optPBE-vdW gives carbon incorporated on the nitrogen sublattice (4-fold site) in Ta₄N₅ (tantalum nitride) (space group I4/m, tetragonal) (1/20 substitution) an electronic DOS in a window of about ±0.4 eV centered on the Fermi energy of 0.195 states/eV per atom.

PBEsol+SOC predicts that the Mg-Y-Mn compound Mg₁₄YMn (space group P-6m2, hexagonal) has an electronic DOS in a window of about ±0.4 eV centered on the Fermi energy of 0.577 states/eV per atom, a largest local spin magnetic moment μ_spin of 3.785 μB and a largest magnitude of the atomic orbital moment μ_L of 0.025 μB.

HSE06 gives a neutral Nb vacancy in Nb3Ru (space group Pm-3n) (32-atom cell) an electronic DOS in a window of about ±0.4 eV centered on the Fermi energy of 0.608 states/eV per atom.

HSE06 gives Sc₃Ni₄Ge₄ (scandium nickel germanide) (space group Immm, orthorhombic) an electronic DOS in a window of about ±0.4 eV centered on the Fermi energy of 0.337 states/eV per atom.

HSE06 predicts that gold incorporated on the ruthenium sublattice in Nb-Ru-Cu compound NbRu₂Cu (space group P4/mmm, tetragonal) (1/16 substitution) has an electronic DOS in a window of about ±0.4 eV centered on the Fermi energy of 0.594 states/eV per atom.

r2SCAN gives Ba₂CaRuSe₆ (barium calcium ruthenium selenide) (space group C2/m, monoclinic) an electronic DOS in a window of about ±0.4 eV centered on the Fermi energy of 0.535 states/eV per atom and a largest local spin magnetic moment μ_spin of 0.000 μB.

HSE06 gives a neutral vacancy on the titanium sublattice (site 1 of 2) in Ti₃CrN₄ (titanium chromium nitride) (space group Pmmm, orthorhombic) (32-atom supercell) an electronic DOS in a window of about ±0.4 eV centered on the Fermi energy of 0.217 states/eV per atom, a spin polarisation of the electronic states near the Fermi level of -44.85 %, a total spin moment m_s of the cell of 9.836 μB and a largest local spin magnetic moment μ_spin of 2.453 μB.

AM05 gives a neutral germanium-on-magnesium antisite (14-fold site) in Mg₂Rh₄SnGe (magnesium rhodium tin germanide) (space group P4/mmm, tetragonal) (32-atom supercell) an electronic DOS in a window of about ±0.4 eV centered on the Fermi energy of 0.506 states/eV per atom.

OFR2 gives Fe₆Si (iron silicide) (space group R-3m, rhombohedral) an electronic DOS in a window of about ±0.4 eV centered on the Fermi energy of 0.753 states/eV per atom, a spin polarisation of the electronic states near the Fermi level of -13.06 % and a largest local spin magnetic moment μ_spin of 2.401 μB.

r2SCAN gives nitrogen incorporated on the carbon sublattice (site 3 of 5) in WTi₂Si₂C₅ (space group R3m, rhombohedral) (1/20 substitution) an electronic DOS in a window of about ±0.4 eV centered on the Fermi energy of 0.278 states/eV per atom.

PBEsol gives a neutral gallium-on-vanadium antisite (site 2 of 2) in V₃GaN (vanadium gallium nitride) (space group Cmcm, orthorhombic) (30-atom supercell) an electronic DOS in a window of about ±0.4 eV centered on the Fermi energy of 0.725 states/eV per atom.

HSE06 gives the Ta-Ir compound Ta₃Ir (space group Pm-3n, cubic) an electronic DOS in a window of about ±0.4 eV centered on the Fermi energy of 0.292 states/eV per atom.

PBEsol predicts that a neutral vacancy on the lanthanum sublattice (12-fold site) in La₃Al₄Si₆ (lanthanum aluminum silicide) (space group P-3m1, trigonal) (52-atom supercell) has an electronic DOS in a window of about ±0.4 eV centered on the Fermi energy of 0.340 states/eV per atom.

r2SCAN predicts that the Y-Ag-Al compound Y₃Ag₂Al₇ (space group C2/m, monoclinic) has an electronic DOS in a window of about ±0.4 eV centered on the Fermi energy of 0.338 states/eV per atom.

PBEsol gives a neutral Ir-on-Ni antisite in W2Ir9Ni (space group P4/mmm) (48-atom cell) an electronic DOS in a window of about ±0.4 eV centered on the Fermi energy of 0.746 states/eV per atom.

r2SCAN gives HfZrNb₄Mo₂B₈ (space group P2/m, monoclinic) an electronic DOS in a window of about ±0.4 eV centered on the Fermi energy of 0.242 states/eV per atom and a mixing energy relative to ZrNb₂MoB₄ and HfNb₂MoB₄ in the R-3m structure of 0.341 meV per atom.

r2SCAN gives a neutral vacancy on the silver sublattice (site 2 of 2) in Ti-Ag-Zn compound TiAg₃Zn₁₂ (space group P4/mmm, tetragonal) (32-atom supercell) an electronic DOS in a window of about ±0.4 eV centered on the Fermi energy of 0.325 states/eV per atom.

r2SCAN gives a neutral barium self-interstitial in Ba-Mg-Ag-Ga compound BaMgAgGa (space group R3m, rhombohedral) (32-atom supercell) (remark: doubtful) an electronic DOS in a window of about ±0.4 eV centered on the Fermi energy of 0.583 states/eV per atom.

r2SCAN predicts that a neutral Cu-on-Ti antisite in Ti2Cu3Al3 (space group Pmmm) (32-atom cell) has an electronic DOS in a window of about ±0.4 eV centered on the Fermi energy of 0.630 states/eV per atom.

BEEF-vdW predicts that the La-Cu compound La₃Cu (space group Pnma, orthorhombic) has an electronic DOS in a window of about ±0.4 eV centered on the Fermi energy of 1.409 states/eV per atom.

r2SCAN-L predicts that scandium incorporated on the titanium sublattice in L12 TiPt₃ (space group Pm-3m, cubic) (1/8 substitution) (remark: doubtful) has an electronic DOS in a window of about ±0.4 eV centered on the Fermi energy of 0.532 states/eV per atom.

r2SCAN gives TiTaNi2Si4 (space group Pmm2) an electronic DOS in a window of about ±0.4 eV centered on the Fermi energy of 0.582 states/eV per atom, a modulus of rigidity (Hill average) of 78.76 GPa, a Hill-averaged Young's modulus of 203.8 GPa, a Poisson's ratio ν_H in the Hill approximation of 0.294, a v_L (polycrystal) of 6.139 km s⁻¹ and an aggregate shear-wave velocity V_S of 3.316 km s⁻¹.

r2SCAN+SOC gives niobium incorporated on the copper sublattice in infinite-layer CaCuO₂ (1/8 substitution) an electronic DOS in a window of about ±0.4 eV centered on the Fermi energy of 0.191 states/eV per atom.

LDA predicts that FeCoNi₄S₈ (iron cobalt nickel sulfide) (space group I-4m2, tetragonal) has an electronic DOS in a window of about ±0.4 eV centered on the Fermi energy of 0.549 states/eV per atom.

TM predicts that Hf4MoC5 (space group R-3m) has an electronic DOS in a window of about ±0.4 eV centered on the Fermi energy of 0.219 states/eV per atom.

r2SCAN+rVV10 gives La₄HfZrRu₂As₄O₄ (space group I-42m, tetragonal) an electronic DOS in a window of about ±0.4 eV centered on the Fermi energy of 0.263 states/eV per atom.

rMS-RPBEl predicts that ZrMo₂B₄ (zirconium molybdenum boride) (space group C2/m, monoclinic) has an electronic DOS in a window of about ±0.4 eV centered on the Fermi energy of 0.354 states/eV per atom.

HSE06 gives cadmium incorporated on the silver sublattice in Au-Ag-Sn compound Au₃AgSn₃ (space group R-3, rhombohedral) (1/4 substitution) an electronic DOS in a window of about ±0.4 eV centered on the Fermi energy of 0.317 states/eV per atom.

PBEsol predicts that aluminum incorporated on the germanium sublattice (6-fold site) in Ca₃Mg₄Ge₄ (calcium magnesium germanide) (space group C2/m, monoclinic) (1/12 substitution) has an electronic DOS in a window of about ±0.4 eV centered on the Fermi energy of 0.225 states/eV per atom.

HSE06 gives TiMo₂NbTe₈ (titanium molybdenum niobium telluride) (space group Pmm2, orthorhombic) an electronic DOS in a window of about ±0.4 eV centered on the Fermi energy of 0.389 states/eV per atom.

HSEsol predicts that Si substituting for Ge in YPt2Ge (space group Pnma) (1 in 8) has an electronic DOS in a window of about ±0.4 eV centered on the Fermi energy of 0.283 states/eV per atom.

PBEsol predicts that Pb substituting for In in AuCu4In (space group F-43m) (1 in 4) has an electronic DOS in a window of about ±0.4 eV centered on the Fermi energy of 0.350 states/eV per atom.